First-principles data

amorphous In-Ga-Zn oxide (In:Ga:Zn = 10:1:1), O atom (bonded to 2 In, 1 Ga and 1 Zn; 2.99 Å from the defect) at an O vacancy with one H 2.5 Å away (charge -1; as H on metal; the missing O was bonded to 3 In and 1 Ga; the metals nearest to the vacant site are Ga at 1.6 Å, In at 2.1 Å, In at 2.2 Å, In at 2.4 Å and In at 3.6 Å); DFT (r2SCAN) (remark: such values missed their lab check; a learned potential made the glass; the structure isn't a minimum in HSE06; metals trap two of the electrons, and in HSE06 such forms are almost never as stable as charge +1); oxygen-17 quadrupolar coupling C_Q: -2.40 MHz; electric-field-gradient (EFG) asymmetry η: 0.38
amorphous In-Zn oxide (In:Zn = 1:3), O atom (bonded to 2 In and 2 Zn; 3.76 Å from the defect) at interstitial H (charge +1; as a hydroxyl; nearest metals Zn at 2.3 Å, Zn at 2.4 Å, In at 2.6 Å, In at 2.8 Å and In at 2.9 Å); HSE06 on r2SCAN geometries (remark: such values missed their lab check; a learned potential made the glass; the sign means little, as η is near 1); oxygen-17 quadrupolar coupling C_Q: 2.68 MHz
amorphous mixed oxide of indium, gallium and zinc in the atomic proportions 2:1:2, O atom (bonded to 2 Ga and 1 Zn at 1.84 to 1.98 Å), defect-free quenched configuration #7; HSE06 on r2SCAN geometries (remark: such values missed their lab check; a learned potential made the glass); oxygen-17 quadrupolar coupling C_Q: 4.12 MHz
amorphous mixed oxide of indium, gallium and zinc in the atomic proportions 3:2:1, O atom (bonded to 2 In, 1 Ga and 1 Zn; 3.26 Å from the defect) at an O vacancy (charge +2; the missing O was bonded to 1 In, 1 Ga and 1 Zn; nearest metals In at 2.2 Å, Ga at 2.5 Å, Zn at 2.7 Å, Zn at 2.7 Å and In at 3.5 Å); DFT (r2SCAN) (remark: such values missed their lab check; a learned potential made the glass); oxygen-17 quadrupolar coupling C_Q: -2.26 MHz; electric-field-gradient (EFG) asymmetry η: 0.62
non-crystalline Ga2O3, O atom (bonded to 3 Ga; 3.30 Å from the defect) at an O vacancy (charge 0; the missing O was bonded to 3 Ga; nearest metals Ga at 1.4 Å, Ga at 1.7 Å, Ga at 2.5 Å, Ga at 3.3 Å and Ga at 3.4 Å); DFT (r2SCAN) (remark: such values missed their lab check; a learned potential made the glass); oxygen-17 quadrupolar coupling C_Q: 6.85 MHz; electric-field-gradient (EFG) asymmetry η: 0.41
amorphous In-Ga oxide (In:Ga = 2:1), O atom (bonded to 1 In and 2 Ga at 1.86 to 2.22 Å), defect-free, quenched sample 8; HSE06 on r2SCAN geometries (remark: such values missed their lab check; a learned potential made the glass); oxygen-17 quadrupolar coupling C_Q: 5.17 MHz
a-Ga-Zn-O (cation ratio Ga:Zn = 2:1), O atom (bonded to 2 Ga and 1 Zn at 1.83 to 1.99 Å) (the lower in coupling of 2 such), defect-free quenched configuration #4; HSE06 on r2SCAN geometries (remark: such values missed their lab check; a learned potential made the glass); oxygen-17 quadrupolar coupling C_Q: 4.65 MHz
a-In-Ga-O (cation ratio In:Ga = 1:2), O atom (bonded to 1 In and 3 Ga; to 1 In and 2 Ga without the defect; 2.77 Å from the defect) at interstitial H (charge -1; as a hydroxyl; nearest metals Ga at 2.4 Å, Ga at 2.6 Å, In at 2.6 Å, Ga at 2.7 Å and In at 3.0 Å); LAK on r2SCAN geometries (remark: such values missed their lab check; a learned potential made the glass; metals trap two of the electrons, and in HSE06 such forms are almost never as stable as charge +1); oxygen-17 quadrupolar coupling C_Q: -4.04 MHz
amorphous Ga-Zn oxide (Ga:Zn = 1:1), O atom (bonded to 2 Ga and 2 Zn; 3.24 Å from the defect) at an O vacancy holding one H (charge +1; as H on metal; the missing O was bonded to 2 Ga and 1 Zn; nearest metals Ga at 1.8 Å, Zn at 2.1 Å, Ga at 2.8 Å, Zn at 2.9 Å and Ga at 3.2 Å); HSE06 on r2SCAN geometries (remark: such values missed their lab check; a learned potential made the glass); oxygen-17 quadrupolar coupling C_Q: 3.96 MHz
a-In-Zn-O (cation ratio In:Zn = 1:1), O atom (bonded to 2 In and 2 Zn; 2.85 Å from the defect) at an O vacancy with one H 4.6 Å away (charge -1; as H on metal; the missing O was bonded to 3 In and 1 Zn; the metals nearest to the vacant site are In at 1.7 Å, In at 2.3 Å, In at 2.5 Å, In at 2.5 Å and Zn at 3.5 Å); DFT (r2SCAN) (remark: such values missed their lab check; a learned potential made the glass; it may ionize in a larger cell; metals trap two of the electrons, and in HSE06 such forms are almost never as stable as charge +1); oxygen-17 quadrupolar coupling C_Q: -1.43 MHz; electric-field-gradient (EFG) asymmetry η: 0.85
amorphous In2O3, O atom (neighbours In at 2.07 Å (which has 5 O), In at 2.12 Å (6 O), In at 2.20 Å (5 O); 2.66 Å from the defect) at interstitial H (charge -1; as H on metal; nearest metals In at 1.8 Å, In at 2.0 Å, In at 2.9 Å, In at 3.1 Å and In at 3.1 Å); HSE06 on r2SCAN geometries (remark: such values missed their lab check; a learned potential made the glass; usually not the lowest form at this charge; includes a lasting rearrangement of the glass; the sign means little, as η is near 1); oxygen-17 quadrupolar coupling C_Q: 3.20 MHz; electric-field-gradient (EFG) asymmetry η: 0.93
amorphous In-Ga-Zn oxide (In:Ga:Zn = 2:3:1), O atom (bonded to 2 In, 1 Ga and 1 Zn; 3.67 Å from the defect) at interstitial H (charge +1; as a hydroxyl; nearest metals Ga at 2.4 Å, Ga at 2.6 Å, In at 2.7 Å, Ga at 2.8 Å and Ga at 3.0 Å); LAK on r2SCAN geometries (remark: such values missed their lab check; a learned potential made the glass); oxygen-17 quadrupolar coupling C_Q: -1.82 MHz
amorphous Ga-Zn oxide (Ga:Zn = 1:5), O atom (bonded to 1 Ga and 2 Zn; 2.95 Å from the defect) at an O vacancy holding one H (charge +1; as H on metal; the missing O was bonded to 1 Ga and 2 Zn; nearest metals Zn at 1.7 Å, Zn at 1.8 Å, Ga at 2.9 Å, Zn at 3.0 Å and Zn at 3.5 Å); LAK on r2SCAN geometries (remark: such values missed their lab check; a learned potential made the glass); oxygen-17 quadrupolar coupling C_Q: 4.16 MHz
a-In-Ga-O (cation ratio In:Ga = 1:5), O atom (bonded to 1 In and 3 Ga; 2.70 Å from the defect) at interstitial H (charge +1; as a hydroxyl; nearest metals Ga at 2.5 Å, In at 2.6 Å, Ga at 2.6 Å, In at 2.6 Å and Ga at 2.7 Å); DFT (r2SCAN) (remark: such values missed their lab check; a learned potential made the glass); oxygen-17 quadrupolar coupling C_Q: 3.13 MHz; electric-field-gradient (EFG) asymmetry η: 0.09
amorphous In-Zn oxide (In:Zn = 1:2), O atom (bonded to 2 In and 2 Zn; 3.55 Å from the defect) at an O vacancy (charge +2; the missing O was bonded to 2 In and 2 Zn; nearest metals In at 2.4 Å, In at 2.4 Å, Zn at 2.5 Å, Zn at 2.5 Å and Zn at 2.8 Å); HSE06 on r2SCAN geometries (remark: such values missed their lab check; a learned potential made the glass; includes a lasting rearrangement of the glass); oxygen-17 quadrupolar coupling C_Q: -2.35 MHz
amorphous mixed oxide of indium, gallium and zinc in the atomic proportions 1:1:4, O atom (bonded to 1 Ga and 3 Zn; 3.65 Å from the defect) at interstitial H (charge +1; as a hydroxyl; nearest metals Zn at 2.3 Å, Ga at 2.4 Å, Zn at 2.5 Å, Ga at 2.6 Å and Zn at 3.1 Å); HSE06 on r2SCAN geometries (remark: such values missed their lab check; a learned potential made the glass; includes a lasting rearrangement of the glass); oxygen-17 quadrupolar coupling C_Q: -2.21 MHz
amorphous mixed oxide of indium, gallium and zinc in the atomic proportions 2:1:1, O atom (bonded to 3 In and 1 Zn; 3.05 Å from the defect) at an O vacancy (charge 0; the missing O was bonded to 1 In and 2 Ga; nearest metals Ga at 1.1 Å, Ga at 1.7 Å, In at 2.6 Å, In at 3.0 Å and Zn at 3.3 Å); HSE06 on r2SCAN geometries (remark: such values missed their lab check; a learned potential made the glass; the sign means little, as η is near 1); oxygen-17 quadrupolar coupling C_Q: 1.15 MHz
non-crystalline InGaZnO4, O atom (bonded to 1 In, 1 Ga and 1 Zn; 2.80 Å from the defect) at an O vacancy with one H 2.6 Å away (charge -1; as H on metal; the missing O was bonded to 1 In, 1 Ga and 1 Zn; the metals nearest to the vacant site are In at 1.5 Å, Ga at 1.6 Å, Ga at 2.6 Å, Ga at 3.5 Å and Ga at 3.6 Å); LAK on r2SCAN geometries (remark: such values missed their lab check; a learned potential made the glass; the structure isn't a minimum in HSE06; metals trap two of the electrons, and in HSE06 such forms are almost never as stable as charge +1; the sign means little, as η is near 1); oxygen-17 quadrupolar coupling C_Q: 3.82 MHz
a-In-Ga-O (cation ratio In:Ga = 3:1), O atom (bonded to 3 In; 2.81 Å from the defect) at interstitial H (charge -1; as H on metal; nearest metals In at 1.8 Å, In at 2.1 Å, In at 2.8 Å, In at 2.9 Å and In at 3.5 Å); HSE06 on r2SCAN geometries (remark: such values missed their lab check; a learned potential made the glass; usually not the lowest form at this charge); oxygen-17 quadrupolar coupling C_Q: 5.84 MHz
amorphous mixed oxide of indium, gallium and zinc in the atomic proportions 2:1:3, O atom (bonded to 1 In, 1 Ga and 2 Zn at 1.92 to 2.17 Å), defect-free quenched configuration #6; HSE06 on r2SCAN geometries (remark: such values missed their lab check; a learned potential made the glass); oxygen-17 quadrupolar coupling C_Q: -2.51 MHz
amorphous mixed oxide of indium, gallium and zinc in the atomic proportions 1:2:1, O atom (bonded to 1 In, 1 Ga and 1 Zn; 3.85 Å from the defect) at interstitial H (charge +1; as a hydroxyl; nearest metals Ga at 2.5 Å, Zn at 2.5 Å, Zn at 2.6 Å, In at 2.8 Å and Ga at 3.0 Å); LAK on r2SCAN geometries (remark: such values missed their lab check; a learned potential made the glass); oxygen-17 quadrupolar coupling C_Q: 5.73 MHz
a-Ga-Zn-O (cation ratio Ga:Zn = 5:1), O atom (bonded to 3 Ga; 3.54 Å from the defect) at an O vacancy with one H 2.1 Å away (charge -1; as H on metal; the missing O was bonded to 3 Ga; the metals nearest to the vacant site are Ga at 1.5 Å, Ga at 1.6 Å, Ga at 2.1 Å, Ga at 3.2 Å and Zn at 3.3 Å); HSE06 on r2SCAN geometries (remark: such values missed their lab check; a learned potential made the glass; metals trap two of the electrons); oxygen-17 quadrupolar coupling C_Q: 5.76 MHz
amorphous In-Zn oxide (In:Zn = 5:1), O atom (bonded to 4 In; 3.83 Å from the defect) at interstitial H (charge -1; as H on metal; nearest metals In at 1.7 Å, In at 1.8 Å, In at 2.7 Å, Zn at 3.4 Å and Zn at 3.6 Å); DFT (r2SCAN) (remark: such values missed their lab check; a learned potential made the glass; usually not the lowest form at this charge); oxygen-17 quadrupolar coupling C_Q: 2.61 MHz; electric-field-gradient (EFG) asymmetry η: 0.42
a-In-Ga-O (cation ratio In:Ga = 1:1), O atom (bonded to 2 In and 1 Ga at 1.83 to 2.16 Å), defect-free quenched configuration #7; HSE06 on r2SCAN geometries (remark: such values missed their lab check; a learned potential made the glass); oxygen-17 quadrupolar coupling C_Q: 6.41 MHz
amorphous mixed oxide of indium, gallium and zinc in the atomic proportions 1:4:1, O atom (bonded to 3 Ga; 2.85 Å from the defect) at an O vacancy (charge 0; the missing O was bonded to 2 Ga and 1 Zn; nearest metals Zn at 1.3 Å, Ga at 1.5 Å, Ga at 2.9 Å, Ga at 3.2 Å and Ga at 3.3 Å); LAK on r2SCAN geometries (remark: such values missed their lab check; a learned potential made the glass); oxygen-17 quadrupolar coupling C_Q: 5.64 MHz
amorphous mixed oxide of indium, gallium and zinc in the atomic proportions 3:1:1, O atom (bonded to 4 In; 3.61 Å from the defect) at an O vacancy (charge +2; the missing O was bonded to 4 In; nearest metals In at 2.2 Å, In at 2.5 Å, In at 2.6 Å, In at 2.7 Å and In at 3.1 Å); HSE06 on r2SCAN geometries (remark: such values missed their lab check; a learned potential made the glass); oxygen-17 quadrupolar coupling C_Q: -4.34 MHz
amorphous mixed oxide of indium, gallium and zinc in the atomic proportions 4:1:1, O atom (bonded to 2 In and 1 Zn at 2.06 to 2.20 Å), defect-free quenched configuration #7; DFT (r2SCAN) (remark: such values missed their lab check; a learned potential made the glass); oxygen-17 quadrupolar coupling C_Q: -3.14 MHz; electric-field-gradient (EFG) asymmetry η: 0.86
a-In-Zn-O (cation ratio In:Zn = 1:5), O atom (bonded to 5 Zn; to 4 Zn without the defect; 3.53 Å from the defect) at an O vacancy with one H 4.0 Å away (charge -1; as H on metal; the missing O was bonded to 4 Zn; the metals nearest to the vacant site are In at 1.9 Å, Zn at 2.0 Å, Zn at 2.0 Å, Zn at 2.0 Å and In at 3.2 Å); LAK on r2SCAN geometries (remark: such values missed their lab check; a learned potential made the glass; it may ionize in a larger cell; metals trap two of the electrons, and in HSE06 such forms are almost never as stable as charge +1); oxygen-17 quadrupolar coupling C_Q: -2.61 MHz
amorphous mixed oxide of indium, gallium and zinc in the atomic proportions 5:1:6, O atom (bonded to 2 In and 2 Zn at 1.96 to 2.19 Å), defect-free quenched configuration #5; HSE06 on r2SCAN geometries (remark: such values missed their lab check; a learned potential made the glass); oxygen-17 quadrupolar coupling C_Q: -1.50 MHz
a-In-Zn-O (cation ratio In:Zn = 2:1), O atom (bonded to 2 In and 1 Zn; 3.33 Å from the defect) at an O vacancy (charge +2; the missing O was bonded to 2 In and 2 Zn; nearest metals Zn at 2.0 Å, In at 2.2 Å, Zn at 2.3 Å, In at 2.4 Å and In at 3.6 Å); LAK on r2SCAN geometries (remark: such values missed their lab check; a learned potential made the glass; includes a lasting rearrangement of the glass); oxygen-17 quadrupolar coupling C_Q: 4.11 MHz
amorphous mixed oxide of indium, gallium and zinc in the atomic proportions 1:1:2, O atom (bonded to 1 In and 3 Zn; 3.06 Å from the defect) at interstitial H (charge -1; as H on metal; nearest metals Zn at 1.7 Å, Zn at 1.8 Å, Zn at 2.8 Å, Zn at 3.0 Å and In at 3.0 Å); DFT (r2SCAN) (remark: such values missed their lab check; a learned potential made the glass; usually not the lowest form at this charge); oxygen-17 quadrupolar coupling C_Q: 2.19 MHz; electric-field-gradient (EFG) asymmetry η: 0.83